## In2GaAlO6 in P-6m2
SevenNet-l3i5 (machine-learned potential) results
cell volume per atom: 11.6 Å³/atom

## RbCl (rubidium chloride) in Pm-3m, -2.4% isotropic strain within the (110) plane
GW (G₀W₀@PBEsol) results
theoretical energy band gap: 7.74 eV
measured: unstrained RbCl (NaCl type, Fm-3m): band gap = 8.2 eV

## MgZnAl4O8 in Cm
r2SCAN results
min. Al–1NN distance: 1.763 Å
distance from Al to its farthest first-shell neighbor: 2.007 Å

## Sr2PbTi3O9 in P4/mmm, at a pressure of 4 GPa
PBE results
electron band mass: 0.61 m₀

## Sr3Zr3In2N2 in P-4m2, +1.2% isotropic strain within the (001) plane
PET-OMat-S (machine-learned potential) results
cell volume per atom: 23.3 Å³/atom

## SiWO5 in I4mm, at 1.5 GPa
HSE06@PBE results
theoretical lowest direct bandgap: 3.501 eV

## ordered Zr0.75Ti0.25Ga0.25Al0.75 in Pm
r²SCAN+D3(BJ) results
cell volume per atom: 18.0 Å³/atom

## TaMo3N4 in P2/m
r2SCAN results
cell volume per atom: 10.2 Å³/atom

## ordered Sn0.1Si0.4Ge0.5 in Imm2
PBE results
ΔEf: 0.05 eV/atom

## CaZn3S4 in P3m1
PET-OMAD-S (machine-learned potential) results
ΔEf: -1.03 eV/atom

## argutite (germanium(IV) oxide), +2.25% biaxial strain parallel to (001), zero out-of-plane strain
rigid-ion Morse (force field) results
strain energy per atom: 16.58 meV per atom
mean in-plane stress (negative in compression): 11.65 GPa

## Pt3In3Sn2 in Pm
PBEsol results
cell volume per atom: 20.5 Å³/atom

## RbMnBr3 in P63/mmc, spins ferromagnetic
PBE results
magnetization M: 1.00 μB per atom

## tetragonal lithium indate, +2.4% isotropic strain within the (001) plane
PBE results
cell volume per atom: 11.5 Å³/atom

## YIn2N3 in P-3m1
WC results
electron band mass: 0.12 m₀

## ordered Hf0.5Zr0.5SeTe in Pm, +1% [010] uniaxial strain
PBE+D3(BJ) results
lattice constant a: 6.351 Å
lattice parameter b: 3.837 Å
c-axis lattice parameter: 6.565 Å
mass density: 7.088 g/cm³
mean nearest-neighbor separation: 2.734 Å
min. Zr–1NN distance: 2.677 Å

## NiCu in P-6m2, -2% isotropic strain within the (0001) plane
PBEsol results
remark: doubtful
out-of-plane strain ε⊥ for the (0001) orientation: 1.325 %

## ordered SnS1.5Se0.5 in P3m1, under +2.25% shear between [11-20] and [1-100]
HSE06@PBE results
theoretical lowest direct bandgap: 1.739 eV

## GaAlPSb in Pmm2, on the lattice of GaAlAsSb
SevenNet-0 (machine-learned potential) results
remark: without LO-TO splitting
highest-frequency Γ mode without LO–TO splitting: 318 1/cm

## Pb2TiSnO6 in Fm-3m
PBE results
remark: doubtful: the cell is unstable against strain in DFT
vL (polycrystal): 4.938 km s⁻¹
vt (polycrystal): 2.058 km s⁻¹
Debye temperature from elastic constants: 292.8 K

## cubic perovskite CsCdF3 in Pm-3m, +2% uniaxial strain along [110]
GW (G₀W₀@PBE) results
theoretical energy band gap: 6.03 eV

## Cs2WI6 in Fm-3m
r2SCAN results
Poisson's ratio (Voigt–Reuss–Hill average): 0.280
vL (polycrystal): 1.894 km s⁻¹
vt (polycrystal): 1.046 km s⁻¹
Debye temperature from elastic constants: 99.24 K

## Sc2GaN3 in P-3m1, -2.25% isotropic strain within the (0001) plane
PBE results
strain energy per atom: 17.71 meV per atom
mean in-plane stress (negative in compression): -11.71 GPa

## Ag in Fm-3m
r²SCAN+SOC results
density of states N(E) averaged over approximately EF ± 0.2 eV: 0.259 states/eV per atom
avg. Fermi velocity vF: 14.69 10⁵ m/s

## Zr2N2O in P1
PBEsol results
remark: doubtful
hole effective mass (harmonic mean over directions): 0.913 m₀

## Ba2ZnSb2 in Ibam, +1% biaxial strain in the (001) plane, other dimensions held
PET-MAD-S 1.6 (machine-learned potential) results
strain energy per atom: 1.772 meV per atom
mean in-plane stress (negative in compression): 0.764 GPa

## tetragonal double perovskite Sr2GaSbO6
PBEsol results
cell volume per atom: 12.2 Å³/atom

## Ag3Cu3SnSb in Pmm2
PET-OMat-S (machine-learned potential) results
cell volume per atom: 17.3 Å³/atom

## GeSi4C5 in I-4m2, on the lattice of SnSi4C5
LAK results
theoretical lowest direct bandgap: 2.444 eV

## MnCr2CoGe2 in P3m1
PBEsol results
remark: not the ground state
cell volume per atom: 12.0 Å³/atom

## GeInSbTe4, sheet
rSCAN results
theoretical lowest direct bandgap: 0.807 eV

## Ga2AlSb3 in P3m1
PBEsol results
theoretical lowest direct bandgap: 0.372 eV